DFT results

the decomposition of surface-bound RuF5 to surface-bound RuF4 and F on Ru(0001) with 4.9 coadsorbed C2H5 per nm² (A = 1.02 nm²) was studied in rev-vdW-DF2 (remark: the layer has a lower arrangement that the search missed; the search may have missed a lower arrangement of the layer; further bonds break past the saddle), where its d(Ru–F) at the transition state for the bond being cleaved equals 2.65 angstrom, its modulus of the imaginary harmonic frequency of the transition structure on a rigid slab equals 120 cm⁻¹, its Q<sub>ads</sub>^TS (Bader, net) equals -1.84 e and its ZPE difference between transition state and initial state equals -0.03 eV.